compound	space group	theory	result
Cs3HIBr	P2_1/m	r2SCAN+rVV10	shortest Cs–H bond length 2.87 Å; shortest Cs–Br bond length 3.60 Å; shortest Cs–I bond length 3.85 Å
Sc4Pd2InGa	R-3m	DFT (r2SCAN)	real part of the dielectric function at 633 nm 2.7; dielectric loss factor ε″ at 633 nm wavelength 9.0
C16H12F3NO3	P-1	r2SCAN+rVV10 shifted to the HSE06 gap	static refractive index n(0) 1.89; high-frequency relative permittivity 3.57; 589 nm refractive index 2.08; Δn(λ → ∞) 0.746; birefringence at 589 nm 1.110; optical absorption edge at 1 μm⁻¹ (direct transitions only) 3.02 eV
RuIrGaSi	F-43m	hybrid DFT (HSE06)	calculated band gap 0.00 eV